## La3CuSiS7 (space group P63), Bi substituting for S (site 2 of 3), 1 in 14
DFT (PBEsol) results
remark: doubtful
net spin moment of the cell: 0.497 μB
largest spin moment on one atom: 0.095 μB

## In₂MnTeO₈ (space group No. 65), Pb_In, 1 out of 4
BEEF-vdW results
remark: doubtful: the cell isn't fully relaxed
net spin moment of the cell: 5.223 μB
largest spin moment on one atom: 2.593 μB

## TiFe₂Ga (space group No. 225), neutral Ga_Ti, 32-atom host supercell
DFT (PBEsol) results
remark: doubtful
net spin moment of the cell: 7.513 μB

## CaWO₄ (space group No. 88), Y_Ca, doped with 25% yttrium
HSE06 hybrid DFT results
net spin moment of the cell: 1 μB

## NaO (space group No. 194), neutral Cuᵢ, 32-atom host supercell
DFT (PBEsol) results
net spin moment of the cell: 1 μB
largest spin moment on one atom: 0.192 μB

## KCuS (space group No. 62), Pb_Cu, 1 out of 8
r2SCAN meta-GGA results
net spin moment of the cell: 1 μB
largest spin moment on one atom: 0.185 μB

## Zn₂CrAl₃O₈ (space group No. 166), neutral Oᵢ, 28-atom host supercell
BLYP results
net spin moment of the cell: 6 μB
largest spin moment on one atom: 2.645 μB

## CaGaAlS₄ (space group No. 15), Zn_Ga, 1 out of 6
r2SCAN+rVV10 results
net spin moment of the cell: 1 μB
largest spin moment on one atom: 0.152 μB